Computed values

Q: What does RPBE on r2SCAN+rVV10 geometries give for a shorted capacitor of polar (Pca21) Hf0.5Zr0.5O2 (111) between Ru(0001) electrodes (10 cation planes thick, ordered alloy, hcp Ru strained to fit the film, abrupt single-domain model, polarization counted from cubic fluorite) (remark: not checked against measurements)?
A: The out-of-plane electric field E_z inside the film (negative if antiparallel to P) is 0.8 MV/cm.

Q: What does LAK + Landauer transport give for the asymmetric 48.2° grain boundary (5 -7 1)/(-1 -1 1) (Σ15) in L12 Al3Lu (remark: the same calculation in r2SCAN missed its lab check on pure metals' clean boundaries; a form of nearly equal energy has another resistance)?
A: The Sharvin-corrected specific resistance is 1.99 fΩ m², the average reflection probability R for electrons incident from the (5 -7 1) grain is 53.2 %, the average reflection probability R for electrons incident from the (-1 -1 1) grain is 51.3 % and the Landauer conductance per unit area is 0.2629 ×10¹⁵ S/m².

Q: What does rev-vdW-DF2 give for adsorbed CCHCCHCO on Ni(111)?
A: The shortest C-Ni distance (adsorbate C, surface Ni) is 1.83 Å, the shortest O-Ni distance (adsorbate O, surface Ni) is 1.98 Å, the longest C-C bond length in the adsorbate is 1.45 Å, the C–H bond distance in the adsorbate is 1.10 Å and the C–O bond distance in the adsorbate is 1.28 Å.

Q: What does rev-vdW-DF2 give for substitutional Mg on the W site in freestanding 2H-WS2 monolayer (remark: a lower bound, as the guest's own compounds aren't counted; not checked against measurements)?
A: The E_form (neutral, W-rich, hcp Mg reservoir) is 3.24 eV and the E_form (neutral, S-rich, hcp Mg reservoir) is 0.75 eV.

Task: estimate the LDA result for (Be, O)-codoped GaN in the layered hexagonal structure (buckling fixed at zero, 4.17% cation and 4.17% anion substitution, respectively) (cell and ions relaxed to zero stress, single Ga46Be2N46O2 SQS cell) (remark: not checked against measurements).
Answer: a-axis lattice parameter 3.256 Å and unit-cell dimension along the c axis 4.703 Å

Q: What does r2SCAN+rVV10 on rescaled PBEsol geometries give for the (5 5 -1) surface of NiAl in Pm-3m (unreconstructed, vicinal to (110), lowest-energy edge termination in PBEsol at midway chemical potentials, whose least coordinated atom is Al with 7 neighbours, with 0.5 more Al atoms per period than the crystal and its terraces would have) (remark: not checked against measurements)?
A: The surface energy per unit area (chemical potentials midway between the pure elements' limits) is 2.13 J m-2.

Q: What does r2SCAN+rVV10 give for an inhibitor layer of methanethiol (bound by MeSH + OH* → CH3S* + H2O) on amorphous Al2O3 with 7.2 OH per nm² (1.11 nm² cell) (remark: this method missed its lab check on layers' densities and losses; one patch of a glass that a learned potential made; the full layer is unfavourable at 200 °C and 100 Pa; the slab has a lower form)?
A: The differential reaction energy per molecule between coverages of 3.6 and 4.5 nm⁻² is 0.35 eV and the differential reaction energy per molecule between coverages of 4.5 and 5.4 nm⁻² is 0.74 eV.

Q: What does PBEsol give for a tungsten atom occupying an iridium lattice site in IrAl in Pm-3m (remark: not checked against measurements; may not be converged with the cell's size)?
A: The defect formation energy relative to the lowest-energy W site at the Ir-rich limit where a native defect becomes spontaneous is 0.00 eV, the defect formation energy relative to the lowest-energy W site at the Al-rich limit where a native defect becomes spontaneous is 0.00 eV and the defect formation energy relative to the lowest-energy W site, with chemical potentials halfway between their extremes is 0.00 eV.